Calculated properties

LDA predicts that a sheet of GaTe (on the lattice of GaSe) has an electron affinity (EA) of 3.7 eV.